{"formula": "amorphous InGaZnO4", "case": "In atom (bonded to 5 O; 3.79 Å from the defect) at an O vacancy holding two H (charge 0; as two H on metals; the missing O was bonded to 1 In and 2 Ga; nearest metals Ga at 2.0 Å, Ga at 2.0 Å, In at 2.4 Å, Zn at 2.9 Å and Zn at 3.0 Å)", "xc": "r2SCAN", "remark": "not checked against measurements; a learned potential made the glass; with the core hole its sign may differ", "In 1s binding energy shift without final-state effects, relative to the In average in the defect-free film [eV]": 0.03, "initial-state ΔBE(In 1s) vs. the same atom without the defect [eV]": -0.23}
{"formula": "Ag1 Ti2", "sg": "I4/mmm", "case": "at the r2SCAN equilibrium geometry", "xc": "PBEsol + Boltzmann transport with a constant relaxation time", "remark": "the same calculation in r2SCAN missed its lab check on Hall coefficients for a constant mean free path", "ordinary Hall coefficient for B ∥ a and ωcτ ≪ 1 at 295 K (RH < 0 for electrons) [×10⁻¹⁰ m³/C]": 2.01, "low-field ordinary Hall coeff. (295 K, B ∥ c, n-type negative) [×10⁻¹⁰ m³/C]": 2.58, "direction-averaged ordinary low-field Hall coefficient RH at 295 K (negative for electrons) [×10⁻¹⁰ m³/C]": 2.20}
{"formula": "reaction Mo(Cp)* + H* → Mo* + CpH* on Mo(321)", "xc": "harmonic transition-state theory on RPBE//rev-vdW-DF2", "remark": "the saddle is only one stage's, and another may be higher; DFT didn't follow the whole path", "log10 of the forward rate constant in s⁻¹ at 200 °C, per site at unit coverages": -1.7, "log10 of the forward rate constant in s⁻¹ at 300 °C, per site at unit coverages": 1.0, "log10 of the forward rate constant in s⁻¹ at 400 °C, per site at unit coverages": 2.9, "log10 of the reverse rate constant in s⁻¹ at 300 °C, per site at unit coverages": 6.1}
{"formula": "gas-phase dissociation Ta(NtBu)(NEtMe)⁺ (rearranged) → Ta(NEtMe) + NtBu⁺ (rearranged)", "xc": "ωB97M-V//ωB97X-D3(BJ)", "remark": "not checked against measurements", "D(0 K) [eV]": 5.94}
{"formula": "arsenic-doped Si3Ge (P-4m2) containing 1.9×10²⁰ cm⁻³ of substitutional As_Ge (1.56% of that sublattice)", "case": "neutral dopants arranged periodically in an ordered alloy, fixed undoped r2SCAN cell, without spin-orbit interaction", "xc": "LAK on r²SCAN geometries", "remark": "the same calculation in HSE06 missed its lab check", "calculated doped-minus-undoped band gap difference using the host-like band edges [eV]": -0.035}
{"formula": "amorphous oxide with a metal composition of In:Ga:Zn = 3:1:2", "case": "In atom (bonded to 5 O; 2.64 Å from the defect) at an O vacancy holding one H (charge +1; as H on metal; the missing O was bonded to 3 In; nearest metals In at 2.1 Å, In at 2.2 Å, In at 2.6 Å, Zn at 3.3 Å and Zn at 3.5 Å)", "xc": "r2SCAN", "remark": "not checked against measurements; a learned potential made the glass; without the cell's charged background, about 0.2 eV higher per unit of positive charge; with the core hole its sign may differ", "In 1s binding energy shift without final-state effects, relative to the In average in the defect-free film [eV]": 0.00, "initial-state ΔBE(In 1s) vs. the same atom without the defect [eV]": -0.17}
{"formula": "Ga-doped polar orthorhombic Hf0.5Zr0.5O2 (Pca2₁) with Ga on 6.25% of cation sites and charge-compensating vacancies on 1.56% of O sites", "case": "(111) film with εxx = εyy = -1% in the film plane, one quasirandom Hf15Zr15Ga2O63 supercell, monodomain, index 1 for the long axis, index 3 for the polarization direction relative to fluorite", "xc": "LDA", "remark": "not checked against measurements", "elastic constant C11 [GPa]": 388, "elastic constant C22 [GPa]": 410, "elastic constant C33 [GPa]": 404, "elastic constant C23 [GPa]": 144, "elastic constant C13 [GPa]": 134, "elastic constant C12 [GPa]": 164}
{"formula": "PtSi", "sg": "Pnma", "case": "(102) surface, outer planes as cut: Pt/Si/Pt/Pt at depths of 0.0/0.1/0.7/1.3 Å, axes: 5.7 × 3.6 × 6.0 Å", "xc": "rev-vdW-DF2", "remark": "not checked against measurements", "E_surf (at mid-range chemical potentials) [J/m2]": 2.3, "E_surf (Si-poor limit) [J/m2]": 2.2, "E_surf (Si-rich limit) [J/m2]": 2.4}